Relaxed structures from a DFT study of Sc on Si's site at the Si core of the 30° Shockley partial in SiC (F-43m)

They can include metastable forms and reference structures, such as a clean host or a free molecule. Learned potentials proposed many of the starting structures, and made any amorphous part.

The defect in the dipole's cell (C288ScSi287, charge -1), relaxed in r2SCAN:
576
Lattice="16.4965 -15.1155 0.7512 15.6266 15.1155 -0.6638 0 0 12.3218" pbc="T T T"
C 9.608 7.228 -0.272
Si 20.344 5.344 -0.159
C 20.319 7.227 -0.172
Si 11.405 7.852 -0.188
Si 22.087 7.872 -0.232
C 11.425 9.744 -0.168
C 16.839 2.196 -0.057
Si 13.27 2.824 -0.09
Si 18.604 2.829 -0.08
C 13.221 4.71 -0.141
C 18.569 4.715 -0.122
Si 15.003 5.336 -0.119
C 14.986 7.223 -0.131
Si 16.767 7.849 -0.126
C 16.771 9.736 -0.103
Si 13.22 10.37 -0.107
Si 18.548 10.361 -0.122
C 18.569 12.247 -0.071
Si 11.666 0.3 0.041
Si 16.932 0.311 0.033
C 13.27 12.259 -0.037
Si 15.068 12.897 -0.019
C 9.973 -0.362 0.114
Si 9.987 -2.252 0.228
Si 20.635 -2.184 0.184
C 22.521 -5.335 0.319
C 24.326 -2.764 0.336
C 6.458 -5.379 0.448
Si 8.25 -4.813 0.365
Si 24.317 -4.681 0.389
C 8.272 -2.991 0.359
Si 4.705 -2.233 0.547
Si 26.161 -2.184 0.655
C 4.736 -0.335 0.657
Si 3.049 0.319 0.743
C 31.688 -0.323 0.842
Si 29.932 0.317 0.894
C 3.24 2.211 0.913
C 26.332 -0.316 0.957
C 24.875 2.24 1.006
Si 5.059 2.821 0.974
Si 26.553 2.876 1.083
C 5.1 4.713 1.058
C 26.55 4.761 1.163
Si 6.905 5.319 1.19
Si 8.709 7.872 1.242
C 7.368 -0.5 1.259
C 8.785 2.146 1.317
C 10.524 4.701 1.329
Si 23.002 5.408 1.296
C 22.974 7.282 1.28
Si 10.564 2.809 1.385
Si 21.251 2.83 1.419
C 15.901 4.71 1.429
C 21.237 4.726 1.371
Si 12.314 5.333 1.383
Si 17.678 5.337 1.42
C 12.304 7.223 1.366
C 17.656 7.223 1.409
Si 19.434 7.848 1.381
Si 14.093 7.85 1.407
C 14.106 9.74 1.433
C 19.429 9.731 1.399
Si 15.892 10.368 1.448
C 23.096 -0.315 1.499
Si 24.747 0.529 1.545
C 14.175 2.194 1.474
C 19.484 2.203 1.455
Si 15.947 2.824 1.475
C 15.934 12.259 1.509
Si 17.72 12.894 1.496
C 12.522 -0.325 1.619
C 17.836 -0.322 1.584
Si 9 0.269 1.57
Si 14.277 0.309 1.584
Si 19.594 0.317 1.558
C 14.408 -12.903 1.688
Si 16.188 -12.273 1.67
C 16.235 -10.382 1.729
Si 18.019 -9.756 1.742
Si 16.219 -4.721 1.738
C 16.169 -2.836 1.688
Si 12.608 -2.209 1.706
Si 17.939 -2.206 1.686
Si 12.689 -9.74 1.775
C 12.695 -7.855 1.794
C 18.033 -7.866 1.764
Si 14.465 -7.233 1.764
Si 19.82 -7.24 1.8
C 19.81 -5.35 1.782
C 14.446 -5.347 1.752
Si 10.887 -4.733 1.816
Si 21.598 -4.714 1.83
C 10.854 -2.85 1.78
C 21.556 -2.829 1.767
Si 7.357 -2.302 1.84
Si 23.336 -2.158 1.787
C 23.416 -7.887 1.92
Si 9.135 -7.243 1.897
C 9.124 -5.372 1.907
C 25.221 -5.335 1.966
Si 5.575 -4.761 2.008
C 5.588 -2.889 2.036
Si 27.028 -4.733 2.114
Si 5.798 0.274 2.113
C 27.071 -2.849 2.191
Si 28.885 -2.218 2.263
C 2.192 -0.326 2.276
Si 0.444 0.315 2.326
C 29.037 -0.325 2.414
Si 27.298 0.318 2.501
C 5.99 2.154 2.505
C 27.372 2.22 2.638
Si 25.66 5.409 2.731
Si 7.817 2.745 2.781
Sc 23.933 2.88 2.786
C 7.814 4.663 2.767
C 23.889 4.975 2.821
Si 9.607 5.32 2.842
C 9.608 7.226 2.81
C 13.218 4.706 2.94
Si 20.348 5.343 2.918
C 14.986 7.222 2.95
C 20.323 7.23 2.909
Si 11.404 7.852 2.894
Si 22.096 7.87 2.853
C 11.422 9.746 2.916
Si 22.19 0.317 3.048
C 21.975 2.137 2.97
C 11.48 2.184 2.968
C 16.846 2.196 3.027
Si 13.263 2.818 2.993
Si 18.612 2.826 3.006
C 18.571 4.714 2.959
Si 15.002 5.334 2.961
Si 16.77 7.85 2.954
C 16.777 9.74 2.977
Si 13.217 10.37 2.976
Si 18.559 10.366 2.957
C 13.261 12.261 3.047
C 18.601 12.259 3.007
C 20.459 -0.352 3.123
C 15.186 -0.321 3.129
Si 11.583 0.302 3.134
Si 16.94 0.31 3.111
Si 15.058 12.897 3.064
C 17.065 -12.905 3.199
Si 13.524 -12.269 3.249
Si 18.858 -12.275 3.211
C 13.511 -2.837 3.245
Si 15.27 -2.206 3.217
C 9.789 -0.342 3.216
C 13.569 -10.378 3.301
C 18.908 -10.384 3.283
Si 15.345 -9.752 3.279
Si 20.703 -9.763 3.338
C 15.355 -7.864 3.301
Si 11.81 -7.224 3.347
Si 17.134 -7.239 3.301
C 17.116 -5.354 3.288
C 11.792 -5.347 3.34
Si 13.554 -4.719 3.293
Si 18.896 -4.728 3.305
C 18.841 -2.849 3.251
Si 9.943 -2.219 3.313
Si 20.615 -2.212 3.267
C 20.722 -7.867 3.355
C 10.055 -7.837 3.406
Si 22.517 -7.24 3.432
C 22.521 -5.334 3.399
C 24.33 -2.758 3.411
C 6.453 -5.367 3.534
Si 8.216 -4.734 3.452
Si 24.318 -4.679 3.468
C 8.178 -2.814 3.452
Si 4.767 -2.242 3.623
Si 26.181 -2.192 3.728
C 4.948 -0.348 3.713
Si 3.148 0.303 3.806
C 31.659 -0.323 3.929
C 26.415 -0.334 4.03
Si 29.908 0.317 3.985
Si 24.768 0.535 3.993
C 3.264 2.198 3.986
Si 5.075 2.81 4.047
C 5.106 4.708 4.131
Si 26.546 2.891 4.249
C 26.552 4.769 4.25
Si 6.907 5.319 4.267
Si 8.709 7.873 4.322
C 8.75 2.127 4.417
C 10.517 4.692 4.412
C 21.232 4.725 4.45
Si 22.999 5.405 4.367
C 12.302 7.22 4.447
C 22.971 7.281 4.391
Si 10.551 2.796 4.472
Si 21.238 2.829 4.493
C 15.901 4.709 4.509
Si 12.311 5.328 4.464
Si 17.678 5.336 4.499
C 17.656 7.222 4.489
Si 14.092 7.849 4.486
Si 19.433 7.847 4.461
C 14.107 9.739 4.512
C 19.427 9.729 4.483
Si 15.893 10.368 4.526
C 23.182 -0.29 4.593
Si 14.281 0.308 4.646
Si 19.579 0.314 4.642
C 14.177 2.194 4.552
C 19.475 2.201 4.57
C 24.873 2.245 4.554
Si 15.948 2.823 4.556
C 15.937 12.258 4.583
Si 17.723 12.895 4.567
Si 16.183 -12.271 4.749
C 12.529 -0.328 4.668
C 17.826 -0.325 4.671
C 14.402 -12.902 4.769
C 16.232 -10.381 4.81
Si 18.017 -9.752 4.822
C 18.033 -7.863 4.845
Si 14.465 -7.233 4.847
C 14.445 -5.348 4.836
Si 16.217 -4.722 4.821
C 10.854 -2.856 4.835
C 16.166 -2.838 4.772
C 21.568 -2.82 4.846
Si 12.608 -2.213 4.773
Si 17.935 -2.208 4.767
Si 8.928 0.262 4.823
Si 12.692 -9.738 4.86
C 12.695 -7.854 4.879
Si 19.82 -7.237 4.882
C 19.813 -5.347 4.863
Si 10.888 -4.737 4.881
Si 21.602 -4.708 4.911
Si 23.358 -2.144 4.872
C 23.417 -7.887 4.999
Si 9.133 -7.248 4.954
C 9.124 -5.377 4.954
C 25.219 -5.333 5.047
Si 5.572 -4.766 5.101
C 5.575 -2.898 5.149
Si 7.335 -2.295 5.102
Si 27.024 -4.728 5.199
C 27.062 -2.838 5.282
Si 28.876 -2.209 5.35
C 2.205 -0.324 5.32
Si 0.453 0.315 5.381
Si 5.721 0.292 5.367
C 29.005 -0.317 5.514
Si 27.244 0.344 5.594
C 5.958 2.179 5.603
C 7.34 -0.488 5.681
C 27.423 2.232 5.745
C 7.808 4.673 5.849
Si 25.651 5.383 5.808
Si 7.798 2.76 5.871
Si 23.897 2.898 5.926
C 23.876 4.78 5.894
Si 9.605 5.323 5.923
C 9.609 7.229 5.89
Si 22.087 7.871 5.936
C 11.497 2.185 6.046
C 22.15 2.222 6.029
C 13.221 4.709 6.021
C 18.567 4.714 6.042
Si 15.003 5.336 6.041
Si 20.341 5.344 5.993
C 14.986 7.223 6.03
C 20.318 7.227 5.992
Si 16.767 7.849 6.034
Si 11.405 7.853 5.973
C 11.425 9.746 5.994
Si 18.548 10.361 6.038
Si 22.254 0.343 6.102
C 16.836 2.195 6.115
Si 13.27 2.824 6.072
Si 18.6 2.827 6.092
C 16.771 9.736 6.058
Si 13.22 10.371 6.054
C 18.569 12.247 6.089
C 13.27 12.261 6.122
Si 15.068 12.898 6.141
C 15.168 -0.322 6.213
C 20.496 -0.307 6.185
Si 11.666 0.3 6.202
Si 16.93 0.309 6.195
C 17.07 -12.905 6.272
Si 13.55 -12.265 6.341
Si 18.864 -12.276 6.285
C 13.498 -2.837 6.327
C 18.854 -2.833 6.329
Si 15.262 -2.207 6.298
Si 20.63 -2.188 6.34
C 9.973 -0.362 6.276
C 13.576 -10.374 6.384
C 18.91 -10.385 6.357
Si 20.705 -9.767 6.415
Si 15.35 -9.749 6.361
C 15.359 -7.861 6.382
C 20.723 -7.87 6.435
Si 11.795 -7.234 6.428
Si 17.137 -7.235 6.382
C 11.775 -5.351 6.421
C 17.122 -5.347 6.369
Si 13.545 -4.722 6.374
Si 18.902 -4.718 6.385
Si 9.986 -2.252 6.39
C 10.021 -7.853 6.488
Si 22.517 -7.241 6.512
C 22.52 -5.335 6.481
Si 8.25 -4.814 6.526
Si 24.315 -4.68 6.55
C 8.271 -2.992 6.521
C 24.32 -2.762 6.496
C 6.457 -5.38 6.619
Si 4.705 -2.233 6.708
Si 26.149 -2.169 6.812
C 4.737 -0.336 6.818
Si 3.05 0.319 6.903
C 31.687 -0.323 7.002
C 26.304 -0.281 7.11
Si 29.931 0.319 7.052
C 3.242 2.211 7.073
Si 5.061 2.821 7.134
C 5.101 4.714 7.219
Si 26.524 2.892 7.295
C 26.546 4.766 7.327
C 7.368 -0.5 7.42
Si 6.906 5.32 7.351
Si 22.991 5.392 7.444
Si 8.71 7.874 7.403
C 8.784 2.146 7.478
C 24.749 2.359 7.451
Si 10.564 2.809 7.546
C 10.524 4.701 7.49
C 21.23 4.73 7.529
Si 12.313 5.333 7.544
C 12.304 7.224 7.527
C 22.978 7.263 7.456
Si 19.431 7.849 7.541
C 14.173 2.194 7.637
C 19.506 2.205 7.633
Si 15.944 2.824 7.64
Si 21.265 2.844 7.567
C 15.899 4.71 7.591
Si 17.676 5.339 7.58
C 17.655 7.224 7.571
Si 14.093 7.851 7.567
C 14.106 9.741 7.593
C 19.428 9.732 7.561
Si 15.893 10.369 7.608
C 17.841 -0.319 7.747
C 23.086 -0.307 7.653
Si 9 0.269 7.732
Si 14.276 0.309 7.746
Si 19.598 0.321 7.714
C 15.935 12.259 7.669
Si 17.721 12.894 7.656
Si 16.197 -12.272 7.832
Si 17.941 -2.203 7.846
C 12.521 -0.326 7.781
Si 24.726 0.537 7.752
C 14.424 -12.903 7.854
C 16.238 -10.381 7.89
Si 18.021 -9.754 7.903
Si 12.69 -9.739 7.937
C 18.035 -7.863 7.926
Si 14.464 -7.233 7.925
C 14.446 -5.348 7.913
C 19.812 -5.346 7.943
Si 16.219 -4.72 7.9
C 10.853 -2.853 7.941
C 16.171 -2.835 7.85
C 21.556 -2.822 7.927
Si 12.607 -2.211 7.867
Si 23.334 -2.153 7.947
C 12.691 -7.856 7.956
Si 19.821 -7.237 7.962
Si 10.885 -4.736 7.976
Si 21.599 -4.709 7.991
Si 7.357 -2.302 8.002
C 23.417 -7.885 8.081
Si 9.132 -7.249 8.054
C 9.122 -5.378 8.069
C 25.221 -5.331 8.127
Si 5.573 -4.759 8.171
C 5.587 -2.887 8.199
Si 27.027 -4.724 8.273
C 27.068 -2.832 8.348
Si 5.798 0.275 8.274
Si 28.886 -2.214 8.422
C 2.194 -0.326 8.436
Si 0.447 0.315 8.485
C 29.036 -0.322 8.572
Si 27.3 0.327 8.659
C 5.99 2.155 8.665
C 27.393 2.226 8.797
Si 7.817 2.745 8.941
C 7.814 4.664 8.928
Si 25.659 5.385 8.89
Si 23.886 2.963 8.978
C 23.87 4.814 8.975
Si 9.607 5.321 9.003
C 9.609 7.228 8.97
Si 22.092 7.87 9.012
C 11.478 2.183 9.129
C 22.158 2.23 9.108
C 13.217 4.706 9.101
C 18.57 4.716 9.12
Si 15.001 5.335 9.122
Si 20.342 5.349 9.077
C 14.985 7.223 9.111
C 20.32 7.232 9.07
Si 11.404 7.854 9.053
Si 16.768 7.851 9.115
C 11.422 9.749 9.073
C 16.776 9.741 9.138
Si 13.217 10.372 9.135
Si 18.557 10.367 9.118
Si 22.225 0.338 9.205
C 16.85 2.198 9.189
Si 13.261 2.818 9.154
Si 18.615 2.831 9.166
C 13.263 12.262 9.205
C 18.6 12.26 9.168
Si 15.06 12.897 9.223
C 15.189 -0.321 9.291
C 20.485 -0.308 9.284
Si 11.582 0.301 9.295
Si 16.944 0.312 9.274
C 17.075 -12.904 9.359
Si 13.54 -12.266 9.407
Si 18.864 -12.274 9.372
C 18.911 -10.383 9.443
Si 15.35 -9.749 9.439
C 17.121 -5.346 9.449
C 13.51 -2.841 9.406
C 18.854 -2.831 9.412
Si 15.271 -2.206 9.378
Si 20.631 -2.19 9.428
C 9.788 -0.343 9.377
C 13.573 -10.375 9.461
Si 20.705 -9.761 9.499
C 15.357 -7.86 9.461
C 20.724 -7.864 9.516
Si 11.801 -7.237 9.509
Si 17.137 -7.234 9.462
C 11.785 -5.357 9.501
Si 13.551 -4.724 9.454
Si 18.903 -4.717 9.466
Si 9.942 -2.22 9.474
C 10.031 -7.863 9.569
Si 22.518 -7.237 9.593
C 22.523 -5.328 9.56
Si 8.215 -4.736 9.613
Si 24.32 -4.674 9.629
C 8.177 -2.816 9.613
C 24.333 -2.749 9.573
C 6.452 -5.369 9.695
Si 4.766 -2.239 9.784
Si 26.182 -2.181 9.892
C 4.948 -0.346 9.874
Si 3.148 0.304 9.966
C 31.662 -0.324 10.087
Si 29.914 0.318 10.143
Si 24.778 0.536 10.111
C 3.266 2.199 10.148
C 26.426 -0.315 10.205
Si 5.075 2.811 10.208
C 5.107 4.709 10.292
Si 26.545 2.9 10.368
C 26.554 4.772 10.406
Si 6.907 5.319 10.427
C 24.784 2.355 10.451
Si 22.991 5.396 10.537
C 22.978 7.265 10.535
Si 8.709 7.874 10.482
C 8.75 2.127 10.578
Si 10.55 2.796 10.633
C 10.517 4.692 10.573
C 21.23 4.732 10.61
Si 12.31 5.329 10.624
C 12.302 7.221 10.606
C 17.654 7.223 10.65
Si 14.092 7.849 10.647
Si 19.431 7.848 10.623
C 19.426 9.73 10.644
C 14.176 2.194 10.711
C 19.506 2.207 10.71
Si 15.946 2.824 10.714
Si 21.265 2.848 10.654
C 15.9 4.71 10.669
Si 17.677 5.339 10.66
C 14.106 9.739 10.672
Si 15.893 10.368 10.687
C 15.936 12.259 10.744
Si 17.723 12.895 10.728
C 12.529 -0.328 10.828
C 17.836 -0.318 10.832
C 23.202 -0.269 10.759
Si 14.281 0.308 10.806
Si 19.591 0.323 10.808
C 14.419 -12.902 10.922
Si 16.193 -12.27 10.907
C 16.171 -2.834 10.933
Si 12.607 -2.214 10.934
Si 17.94 -2.201 10.93
C 16.236 -10.379 10.97
Si 12.695 -9.735 11.019
Si 18.02 -9.75 10.983
C 12.694 -7.853 11.039
C 18.035 -7.86 11.006
Si 14.466 -7.231 11.007
Si 19.823 -7.233 11.042
C 14.446 -5.346 10.996
C 19.817 -5.34 11.023
Si 10.887 -4.739 11.043
Si 16.219 -4.719 10.982
C 10.854 -2.857 10.996
C 21.576 -2.807 11.007
Si 23.367 -2.135 11.036
Si 8.927 0.262 10.984
Si 9.134 -7.25 11.118
C 9.124 -5.381 11.115
Si 21.606 -4.701 11.072
C 23.418 -7.886 11.159
C 25.22 -5.332 11.207
Si 5.57 -4.763 11.26
C 5.574 -2.896 11.309
Si 7.335 -2.295 11.262
Si 27.026 -4.728 11.358
C 27.066 -2.839 11.439
Si 28.881 -2.211 11.51
C 2.205 -0.323 11.481
Si 0.453 0.315 11.542
Si 5.72 0.292 11.528
C 29.017 -0.32 11.674
C 7.34 -0.488 11.842
Si 27.261 0.336 11.761
C 5.958 2.179 11.765
C 27.428 2.227 11.855
Si 7.797 2.76 12.033
Si 23.91 2.901 12.003
C 7.808 4.672 12.01
C 23.88 4.782 12.047
Si 25.656 5.384 11.972
Si 9.605 5.322 12.084
C 11.497 2.185 12.207
C 22.161 2.229 12.184
Si 22.266 0.349 12.272
C 17.069 -12.905 12.434
Si 18.863 -12.276 12.447
C 15.17 -0.321 12.372
C 20.505 -0.302 12.35
Si 13.552 -12.267 12.479
C 13.577 -10.375 12.541
C 18.91 -10.384 12.518
Si 15.35 -9.749 12.52
C 15.36 -7.86 12.541
Si 17.138 -7.234 12.543
C 17.123 -5.346 12.529
Si 13.546 -4.721 12.535
Si 18.904 -4.717 12.546
C 13.498 -2.836 12.487
C 18.858 -2.83 12.491
Si 15.263 -2.205 12.459
Si 20.705 -9.767 12.576
C 10.023 -7.852 12.65
C 20.724 -7.869 12.595
Si 11.797 -7.233 12.591
C 11.776 -5.35 12.583
Si 22.517 -7.241 12.672
